A defect pair of P incorporated on the C sublattice and vanadium incorporated on the Si sublattice in 4H-SiC (4H polytype, charge +1, spin 1/2, on the quasi-cubic site of C and the quasi-cubic site of Si, about Cs symmetry, nucleus: C with 4 Si at 1.86 to 1.89 Å, 4.03 Å from the atom with the most spin, mean of 2 alike) was studied in r²SCAN on HSE06 geometries (remark: in a test radical the isotropic part was over 25% off the all-electron value), where its ¹³C Fermi contact term a equals 9.41 MHz and its axial component b of the carbon-13 hyperfine tensor (A∥ = a + 2b) equals 1.03 MHz. B diffusion along the Σ3 (110) twist grain boundary in bcc W was studied in PBEsol (remark: the same calculation in r2SCAN missed its lab check), where its total activation energy for diffusion along [1$\bar{1}$2] equals 1.95 eV, its total activation energy for diffusion along [1$\bar{1}$$\bar{1}$] equals 2.50 eV, its change in diffusion activation energy from bulk to boundary (direction of lowest activation energy) equals 0.35 eV and its Q$_{gb}$,min − Q$_{bulk}$ + E$_{seg}$ equals -1.23 eV. Within rev-vdW-DF2//r²SCAN+rVV10, the reaction 1/2 Br2(g) → Br(surface) on initially bare Ag(111), after adsorbing 4.6 Br per nm² (0.86 nm² cell) (remark: r2SCAN+rVV10 missed its lab check) is found to have a mean energy change of the reaction on going from zero to this coverage of -1.63 eV and an avg. reaction energy, initial coverage 3.5 nm⁻², final coverage as stated of -1.66 eV. Within transition-state theory with Eckart tunneling on PW6B95-D3(BJ)//ωB97X-D3(BJ), the gas-phase protolysis Cu(acac)2 + HN(CH3)2 → Cu(N(CH3)2)(acac) + Hacac (Hacac: acetylacetone (enol), acac: acetylacetonate) (remark: the same calculation in ωB97M-V missed its lab check on rates) is found to have a log₁₀ of the second-order rate constant (cm³ molecule⁻¹ s⁻¹) in the infinite-pressure limit at 100 °C of -24.6, a log₁₀ of the second-order rate constant (cm³ molecule⁻¹ s⁻¹) in the infinite-pressure limit at 200 °C of -22.3, a log₁₀ of the second-order rate constant (cm³ molecule⁻¹ s⁻¹) in the infinite-pressure limit at 300 °C of -20.8 and a log₁₀ of the second-order rate constant (cm³ molecule⁻¹ s⁻¹) in the infinite-pressure limit at 400 °C of -19.8. Si on Hf's site next to Si on Hf's site in HfO2 (Pca21) (charge +1, spin 1/2, about C1 symmetry, nucleus: O with 1 Si at 1.76 Å and 2 Hf at 2.17 to 2.29 Å, 2.23 Å from the atom with the most spin) was studied in HSE06 (remark: a lower, rearranged state exists; the electron may be partly the host's own), where its ¹⁷O principal hyperfine coupling constant (smallest in magnitude) equals -4.80 MHz, its intermediate-magnitude principal value of the ¹⁷O hyperfine tensor equals -5.20 MHz, its ¹⁷O principal hyperfine coupling constant (largest in magnitude) equals -118 MHz and its core correction A$_{1c}$ to the ¹⁷O Fermi-contact hyperfine coupling equals 31.8 MHz. Within r2SCAN, an O atom (bonded to 4 Zn; 3.08 Å from the defect) at an O vacancy holding two H (charge 0; as two H on metals; the missing O was bonded to 4 Zn; nearest metals Zn at 1.6 Å, Zn at 2.1 Å, Zn at 2.1 Å, Zn at 2.7 Å and Zn at 3.5 Å) in amorphous Ga-Zn oxide (Ga:Zn = 1:5) (remark: such values missed their lab check; a learned potential made the glass; includes a lasting rearrangement of the glass; the sign means little, as η is near 1) is found to have a C_Q (e²qQ/h) of ¹⁷O of -1.73 MHz and a quadrupole asymmetry parameter η of 0.98. Within harmonic transition-state theory on rev-vdW-DF2, the reaction N(CH3)2* → CH3NCH2* + H* on Si-terminated MnP-type RhSi(011) (axes b < a < c) precovered with 12.6 Si per nm² (1.58 nm² cell) (remark: this method missed its lab check on clean surfaces' barriers; the surface itself rearranges; the search may have missed a lower arrangement of the layer; the barrier may be too low, as DFT didn't follow the whole path) is found to have a lg(k$_{fwd}$/s⁻¹) at 200 °C of 3.9, a lg(k$_{fwd}$/s⁻¹) at 300 °C of 5.6, a lg(k$_{fwd}$/s⁻¹) at 400 °C of 6.8 and a log10 of the reverse rate constant in s⁻¹ at 300 °C, per site at unit coverages of 2.8. Within HSE06 on r²SCAN+rVV10 geometries, Sr-substituted polar orthorhombic HfO$_2$ with Sr on 3.12% of cation sites, having compensating vacancies on 1.56% and uncompensated vacancies on 1.56% of its O sites (stress-free, one quasi-random Hf31SrO62 cell, uniform polarization reversal with oxygen crossing the cation planes, through Pbcm) is found to have a calculated energy band gap (at the transition state) of 2.3 eV. Within optB88-vdW//rev-vdW-DF2, the reaction CH3CH2OH* → CH2CH2OH* + H* on Rh(111) precovered with 1.9 (EtCp) per nm² (1.57 nm² cell) (remark: the same calculation in rev-vdW-DF2 missed its lab check on clean surfaces' barriers) is found to have an intrinsic activation energy of the surface step, from the adsorbed reactant of 0.85 eV and an activation energy of the reverse reaction from the separately adsorbed products of 0.78 eV. Within HSE06 on r²SCAN geometries, an In atom (bonded to 6 O at 2.10 to 2.47 Å) in amorphous In-Ga-Zn-O (In:Ga:Zn = 5:1:3) (defect-free, quenched sample 6) (remark: such values missed their lab check, which had only other elements; a learned potential made the glass) is found to have a ¹¹⁵In quadrupolar coupling constant C_Q of 226 MHz. Within r2SCAN, Se replacing N at an edge-type threading dislocation with an a-type Burgers vector in hexagonal GaN (No. 186) (Burgers vector 1/3⟨11-20⟩, line along [0001], glide plane (1-100), core structure: 5/7 ring, one defect per 10.4 Å of line) is found to have a shortest interatomic distance from Se in the bulk crystal (charge state +1) of 2.32 Å and a q_Löwdin(Se), bulk, defect charge +1 of 0.02 e. Cr incorporated on the Zn sublattice (CrZn) in zinc blende ZnS (No. 216) (net spin 3 μB at charge +1 and 4 μB at charge 0) was studied in HISS + one-dimensional multiphonon theory with HSE06 coupling (remark: such values missed their lab check badly, and real capture can be far faster), where its direct non-radiative multiphonon capture cross-section for holes at 300 K, defect initially in charge state 0 equals 2.7e-15 cm².